Simulation summary

reaction SiN(CH3)2* + H* → HN(CH3)2* + Si* on Ni/Si-terminated NiSi(010) (axes b < a < c)
functional: optB88-vdW//rev-vdW-DF2
remark: the same calculation in rev-vdW-DF2 missed its lab check; the saddle is only one stage's, and another may be higher; DFT didn't follow the whole path
ΔE‡ from the separately adsorbed reactants: 1.65 eV

wurtzite InN [P63mc, No. 186], Sr atom occupying an In lattice site
functional: DD-RSH-CAM
remark: an unsure finite-size correction; this method missed its lab check
(1+/0) charge transition level above the VBM: 0.30 eV
(1+/0) charge transition level below the CBM: 0.38 eV

MoC [P-6m2], Ta migration by the interstitial mechanism
functional: PBEsol on r2SCAN geometries
remark: not checked against measurements; a lower path may be missing
migration energy in the (001) plane: 4.34 eV
upper-bound activation energy for migration in three dimensions: 4.44 eV
solution energy at the highest saddle point, relative to bulk Ta: 12.63 eV
diffusion barrier between interstitial sites, excluding paths that rest on a host atom's site: 3.91 eV

wurtzite AlN [P63mc, No. 186], Al-site vacancy neighboring a Sc atom occupying an Al lattice site, μ_tot(q = -1) = 2 μB, μ_tot(q = -2) = 1 μB
functional: r2SCAN
generalized coordinate change ΔQ, charge states -1/-2: 1.18 amu^½ Å
max. atomic displacement, -1/-2: 0.17 angstrom

Cl loss from SiHCl3* to give SiHCl2* and Cl* on the Si-terminated (10-12) facet of NbSi2 already carrying 16.3 F adatoms per nm², lateral cell area: 1.53 nm²
functional: harmonic transition-state theory on optB88-vdW//rev-vdW-DF2
remark: the same calculation in rev-vdW-DF2 missed its lab check on clean surfaces' barriers; the surface itself rearranges; the layer has a lower arrangement that the search missed; the barrier may be too high, as the path starts above the reactants' lowest state; the layer rearranges into a higher form than its reference, and a lower one may exist; may include a further rebuilding of the surface
base-10 logarithm of the forward reaction rate constant in s⁻¹ at 200 °C: -35.0
base-10 logarithm of the forward reaction rate constant in s⁻¹ at 300 °C: -26.9
base-10 logarithm of the forward reaction rate constant in s⁻¹ at 400 °C: -21.2

reaction SiOC(CH3)(CHC(CH3)(O))* → acac* + Si* on Co/Si-terminated CoSi2(110), acac: acetylacetonate
functional: harmonic transition-state theory on r2SCAN+rVV10//rev-vdW-DF2
remark: the same calculation in rev-vdW-DF2 missed its lab check on barriers
base-10 logarithm of the forward reaction rate constant in s⁻¹ at 200 °C: 6.2
base-10 logarithm of the forward reaction rate constant in s⁻¹ at 300 °C: 7.2
base-10 logarithm of the forward reaction rate constant in s⁻¹ at 400 °C: 7.9
log10 k_b (s⁻¹ per site, unit coverages) at 300 °C: 6.0

amorphous In-Zn-O with In:Zn = 1:5, Zn atom (bonded to 4 O and 1 H; to 4 O without the defect; 1.68 Å from the defect) at an O vacancy holding two H (charge 0; as two H on metals; the missing O was bonded to 4 Zn; nearest metals Zn at 1.9 Å, Zn at 1.9 Å, Zn at 2.3 Å, Zn at 2.4 Å and Zn at 3.1 Å)
functional: r2SCAN
remark: not checked against measurements; a learned potential made the glass; with the core hole its sign may differ
initial-state Zn 1s binding energy relative to the average for zinc in the defect-free film: 0.34 eV
initial-state zinc 1s core-electron binding energy minus that of the same atom without the defect: 0.37 eV

Al_3/β-Si3N4(10-10) with surface NH2 and NH densities of 4.5 and 4.5 nm⁻², respectively, lowest-energy structure found, unreacted with the surface
functional: PBEsol
remark: the same calculation in r2SCAN+rVV10 missed its lab check; may include a change of the surface itself; an atom lies within the surface; the flat form isn't level
detachment energy of one atom to an isolated adatom: 1.90 eV